Calculated properties

SnSi$_7$ in Cm, no. 8, -0.8% biaxial strain in the (001) plane by HSE06 hybrid DFT => maximum first-shell Sn–neighbour separation r$_{max}$ 2.564 Å, (001) out-of-plane strain 0.503 %